{"formula": "first-order saddle point on the gas-phase ligand-exchange pathway from BCl(CH3)2 + Al(CH3)3 to B(CH3)3 + Al(CH3)2Cl", "case": "singlet reaction channel", "xc": "ωB97X-D3(BJ)", "magnitude of the imaginary frequency [cm-1]": 199, "total Hirshfeld charge on the first reactant's atoms [e]": 0.13}
{"formula": "intergranular diffusion of Ta along the Σ5 (210)[001] symmetrical tilt boundary in fcc Cu", "xc": "RPBE", "remark": "the same calculation in r2SCAN missed its lab check", "segregation energy from its most stable site in bulk Cu (negative if bound) [eV]": -0.36}
{"formula": "PtSSe/HfS2 heterobilayer (top/bottom) in AbC/CaB stacking, upper layer Se-Pt-S bottom to top", "case": "stacking listed bottom to top, anions in uppercase, layers strained to a common in-plane lattice constant", "xc": "rev-vdW-DF2", "remark": "not checked against measurements", "electrostatic potential step (vacuum above minus below) [mV]": -605.6}
{"formula": "Cl/Pd(100) with 19.8 Cl atoms nm⁻² adsorbed on the originally clean surface", "case": "reaction 1/2 Cl2(g) → Cl(surface), cell area 1.21 nm²", "xc": "RPBE//r2SCAN+rVV10", "remark": "r2SCAN+rVV10 missed its lab check; a rebuilt layer, which a real surface needn't reach; its electronic state is in doubt; r2SCAN+rVV10's magnetism here may be an artefact", "mean reaction energy (from zero up to this coverage) [eV]": -0.72, "mean reaction energy (from 13.2 per nm² up to this coverage) [eV]": -0.58}
{"formula": "the product complex of the gas-phase ligand exchange MoO2(C2H5)Br + Zn(C2H5)2 → MoO2(C2H5)2 + Zn(C2H5)Br", "case": "singlet", "xc": "PBE0-D3(BJ)//ωB97X-D3(BJ) (ωB97X-V for some structures)", "remark": "not checked against measurements", "enthalpy at 298 K relative to the separated reactants [kJ/mol]": -110.5}
{"formula": "bare wurtzite ZnO(10-10)", "case": "surface O atom (bonded to 4 Zn; 0.2 Å below the adsorbate-free surface's top heavy atom) beside reacted SiH2I2 (split into H2ISi (on O and Zn) and I (on Zn)), coverage 0.75 per nm²", "xc": "r2SCAN ΔSCF on r2SCAN+rVV10 geometries", "remark": "its lab check passed, but had no case like this; other products may be lower", "core-level O 1s binding energy (from the vacuum level of the adsorbate-free surface, calibrated to one measured line) [eV]": 534.95, "core-level O 1s binding-energy shift (relative to the substrate's own line) [eV]": -0.52, "initial-state part of the O 1s shift (relative to the substrate's own line) [eV]": -0.58, "final-state (screening) part of the O 1s shift (relative to the substrate's own line) [eV]": 0.06}
{"formula": "Ru", "sg": "No. 194", "case": "ordered Ge-for-Ru substitution (1 per 16 Ru sites), neutral Ru15Ge supercell, space group P-6m2, uniaxial tension along [0001], all other stress components relaxed", "xc": "RPBE", "true tensile stress (at 1% tensile strain) [GPa]": 4.25, "true tensile stress (at 2.5% tensile strain) [GPa]": 10.1, "true tensile stress (at 5% tensile strain) [GPa]": 18.6, "true tensile stress (at 7.5% tensile strain) [GPa]": 25.3, "true tensile stress (at 10% tensile strain) [GPa]": 29.3, "true tensile stress (at 11.4% tensile strain) [GPa]": 29.6}
{"formula": "structurally distorted (100)-oriented cubic TaN with a bare surface", "case": "surface Ta atom (bonded to 5 N, and to F of the adsorbate; 0.7 Å below the adsorbate-free surface's top heavy atom; one of 3 alike) beside intact adsorbed SiF4, coverage 0.65 × 10¹⁴ cm⁻²", "xc": "PBEsol ΔSCF on r2SCAN+rVV10 geometries", "remark": "its lab check passed, but had no case like this; the thin slab distorts; the surface is metastable, as it has a lower form; partly dissociated, with a bond stretched by over 18%; the slab is probably too thin, so it may be 0.4 eV off", "core-level Ta 4f7/2 binding-energy shift (relative to the substrate's own line) [eV]": -0.03}
{"formula": "TS1 structure for attack of HCl on Al(OH)2(H2O)-OAl(OH)2(H2O) (a molecular model of Al2O3) leading to Al–O cleavage in water", "case": "3 further explicit waters, etchant at 1 mol/L, its parts already together, a path on which the metal first binds the new group; at this point: Al-Cl forms and H transfer", "xc": "ωB97M-V/SMD//B3LYP-D4", "Al-O Wiberg bond order (bond to the leaving group)": 0.44, "intrinsic atomic orbital charge on the central Al [e]": 1.42, "intrinsic atomic orbital charge on the leaving O [e]": -0.89, "Al-Cl Wiberg bond order (forming bond)": 0.40}
{"formula": "amorphous mixed oxide of indium, gallium and zinc in the atomic proportions 1:3:6", "case": "Ga atom (with a share of the trapped electrons; neighbours O at 1.94, 1.94 and 2.08 Å; nearest metal Ga at 2.37 Å; 0.96 Å from the defect) at an O vacancy (charge 0; the missing O was bonded to 2 Ga and 1 Zn; nearest metals Ga at 1.0 Å, Ga at 2.0 Å, Zn at 2.4 Å, Zn at 3.1 Å and Zn at 3.6 Å)", "xc": "DFT (r2SCAN)", "remark": "not checked against measurements; a learned potential made the glass; with the core hole its sign may differ", "initial-state Ga 1s binding-energy shift (relative to its element's mean in the defect-free film) [eV]": 0.49, "initial-state Ga 1s binding-energy shift (relative to the same atom without the defect) [eV]": 0.41}
{"formula": "H/Si(110) at a coverage of one H on every top-layer Si atom", "case": "etch step (*Si)SiCl3 → *SiCl + SiCl2(g) (SiCl2 leaving; once the site has reacted with 2 HCl), in-plane cell area of 1.25 nm²", "xc": "HSE06-D3(BJ)//r2SCAN+rVV10 with a CCSD(T) cluster correction", "remark": "r2SCAN+rVV10 missed its lab check on barriers; a higher saddle may lie on the way; a lower path may exist; other bonds change too", "activation barrier [eV]": 0.73}
{"formula": "h-BN", "case": "pair made of Mg at the B position and Mg at the B position, at the measured lattice, charge 0, atom: Mg with 4 N at 1.98 to 2.24 Å, part of the defect", "xc": "PBEsol ΔSCF on r2SCAN geometries", "remark": "such values missed their lab check, which had only other elements; the frozen core may make Mg's shifts 10 to 20% too large", "core-level Mg 2p binding-energy shift (relative to Mg on B's site at charge -1) [eV]": 2.61}